disordered-RuO2-terminated Ru(0001), 3.8 OH per nm² (a model of ruthenium's native oxide), versus amorphous SiO2, 4.1 OH per nm², initial uptake of dichlorobis(cyclopentadienyl)hafnium with no inhibitor, partial pressure of the precursor: 10 Pa by transition-state theory on optB88-vdW//r2SCAN+rVV10 (no better than guessing on published processes) (remark: r2SCAN+rVV10 missed its lab check on sticking probabilities; first steps on ideal surfaces, not a film's selectivity; one patch of a glass that a learned potential made; the reference surface relaxed to a lower form; the slab has a lower form; this approach missed its lab check on selectivity; uptake on SiO2 may be too low) -> log10 of the uptake rate on oxidised Ru over that on SiO2 at 250 °C 2.2, log10 of the uptake rate on oxidised Ru over that on SiO2 at 350 °C 2.9